{"compound": "1T-TiS2", "space_group": "P-3m1", "system": "+2.4% shear strain between [1-100] and [11-20]", "method": "r2SCAN+D3(BJ)", "frequency of the lowest Γ-point optical mode (negative values denote imaginary frequencies) [cm^-1]": 136.6}
{"compound": "B2PAs", "space_group": "P-4m2", "system": "+1.5% biaxial strain in the (100) plane", "method": "GFN1-xTB (tight binding)", "frequency of the lowest Γ-point optical mode (negative values denote imaginary frequencies) [cm^-1]": 219.7}
{"compound": "monoclinic Na4H2O2BrCl", "space_group": "Pm", "method": "PET-OMat-S (machine-learned potential)", "frequency of the lowest Γ-point optical mode (negative values denote imaginary frequencies) [cm^-1]": 65.72}
{"compound": "ScNi4Cu", "space_group": "F-43m", "system": "at 4 GPa", "method": "HISS", "frequency of the lowest Γ-point optical mode (negative values denote imaginary frequencies) [cm^-1]": 124.2}
{"compound": "tetragonal CaRuNiSi2", "space_group": "I-4m2", "method": "MACE-MPA-0 (machine-learned potential)", "frequency of the lowest Γ-point optical mode (negative values denote imaginary frequencies) [cm^-1]": 152.9}
{"compound": "CuI", "space_group": "Cmme", "method": "HSE06+D3(BJ)", "frequency of the lowest Γ-point optical mode (negative values denote imaginary frequencies) [cm^-1]": -63.09}
{"compound": "KAgF2", "space_group": "P63/mmc", "method": "r2SCAN+D4", "frequency of the lowest Γ-point optical mode (negative values denote imaginary frequencies) [cm^-1]": 37.13, "mean high-frequency relative permittivity": 2.563, "isotropically averaged refractive index n(λ → ∞)": 1.601, "refractive index difference ne − no": -0.033}
{"compound": "tetragonal NaLiTeO4", "space_group": "I-4", "system": "+1.6% strain applied along the [110] axis", "method": "DFT-PBEsol", "frequency of the lowest Γ-point optical mode (negative values denote imaginary frequencies) [cm^-1]": 135.4}
{"compound": "δ-tungsten monocarbide", "system": "under +4.5% shear between [0001] and [11-20]", "method": "DFT-PBEsol", "frequency of the lowest Γ-point optical mode (negative values denote imaginary frequencies) [cm^-1]": 541.3}
{"compound": "rhombohedral MoPd3", "space_group": "R-3m", "method": "EAM (force field)", "frequency of the lowest Γ-point optical mode (negative values denote imaginary frequencies) [cm^-1]": 52.74}
{"compound": "WC-type ruthenium monoboride", "system": "+1.2% (11-20) biaxial strain", "method": "rev-vdW-DF2", "frequency of the lowest Γ-point optical mode (negative values denote imaginary frequencies) [cm^-1]": 509.2}
{"compound": "orthorhombic AsPO4", "space_group": "Cmcm", "method": "MACE-MPA-0 (machine-learned potential)", "remark": "doubtful: it relaxed to a cell whose proportions differ from the given one's by over 8%", "frequency of the lowest Γ-point optical mode (negative values denote imaginary frequencies) [cm^-1]": -39.40}
{"compound": "hexagonal VCoSi", "space_group": "P-62m", "method": "MACE-MPA-0 (machine-learned potential)", "frequency of the lowest Γ-point optical mode (negative values denote imaginary frequencies) [cm^-1]": 118.1}
{"compound": "BaPdAgGa", "space_group": "R3m", "method": "DFT-PBEsol", "frequency of the lowest Γ-point optical mode (negative values denote imaginary frequencies) [cm^-1]": 56.34, "phonon contribution to the basal-plane electrical resistivity at 300 K [μΩ cm]": 17.48, "c-axis electron-phonon resistivity at 300 K [μΩ cm]": 100.5, "λe-ph": 0.501, "mean free path le of conduction electrons at 300 K [nm]": 5.887}
{"compound": "trigonal SrCa2O3", "space_group": "P-3m1", "system": "pressure: 6 GPa", "method": "DFT-PBEsol", "frequency of the lowest Γ-point optical mode (negative values denote imaginary frequencies) [cm^-1]": 130.4, "mean high-frequency relative permittivity": 3.918, "isotropically averaged refractive index n(λ → ∞)": 1.980, "refractive index difference ne − no": 0.003}
{"compound": "K2SiH6", "space_group": "Fm-3m", "method": "DFT-r2SCAN", "frequency of the lowest Γ-point optical mode (negative values denote imaginary frequencies) [cm^-1]": 130.1}